Computed values

Hf2Ta3Pt [No. 166] by PET-OMat-S (machine-learned potential) => polycrystalline shear modulus in the Voigt-Reuss-Hill approximation 52.95 GPa, E_Hill 143.2 GPa, C11 217.2 GPa, C12 109.2 GPa, C13 141.8 GPa, C33 248.7 GPa
TiPtAu [No. 129] by MACE-MPA-0 (machine-learned potential) => polycrystalline shear modulus in the Voigt-Reuss-Hill approximation 63.61 GPa, E_Hill 170.5 GPa, C11 225.4 GPa, C12 181.9 GPa, C13 124.8 GPa, C33 284.0 GPa
HfAgNiAl [No. 186] by MACE-MPA-0 (machine-learned potential) => polycrystalline shear modulus in the Voigt-Reuss-Hill approximation 52.96 GPa, E_Hill 139.8 GPa, C11 199.0 GPa, C12 103.9 GPa, C13 83.99 GPa, C33 219.6 GPa
LaYBi2 [No. 166] by MACE-MPA-0 (machine-learned potential) => polycrystalline shear modulus in the Voigt-Reuss-Hill approximation 29.02 GPa, E_Hill 72.71 GPa, C11 85.29 GPa, C12 26.32 GPa, C13 35.53 GPa, C33 76.05 GPa
In2GaSb3 [No. 44] by PBEsol => polycrystalline shear modulus in the Voigt-Reuss-Hill approximation 23.18 GPa, E_Hill 59.41 GPa, VRH Poisson's ratio 0.281, Vickers hardness (empirical model) 3.501 GPa, polycrystalline longitudinal sound velocity 3.669 km/s, speed of sound (shear waves, polycrystal) 2.024 km/s
fcc gold by PET-OMAD-S (machine-learned potential) => polycrystalline shear modulus in the Voigt-Reuss-Hill approximation 17.57 GPa, E_Hill 50.86 GPa, C11 176.6 GPa, C12 152.9 GPa, C44 22.94 GPa, VRH Poisson's ratio 0.447 [expt.: shear modulus 27.6 GPa, Young's modulus 82.7 GPa (wrought), C11 194 GPa (single crystal), C12 157 GPa (fcc), C44 42 GPa (fcc), Poisson's ratio 0.44 (annealed)]
Si3Ge3N8 [No. 9] by PET-OMAD-S (machine-learned potential) => polycrystalline shear modulus in the Voigt-Reuss-Hill approximation 103.5 GPa, E_Hill 263.7 GPa, maximum phonon frequency at Γ (simulation cell) 971.0 cm-1, energy relative to the composition-weighted average of Si3N4 and Ge3N4 in their P31c forms 0.421 meV/atom, VRH Poisson's ratio 0.273, Vickers hardness (empirical model) 15.63 GPa
KRhSe2 [P-3m1] by MACE-MPA-0 (machine-learned potential) => polycrystalline shear modulus in the Voigt-Reuss-Hill approximation 21.80 GPa, E_Hill 56.66 GPa, C11 92.38 GPa, C12 36.42 GPa, C13 25.74 GPa, C33 69.94 GPa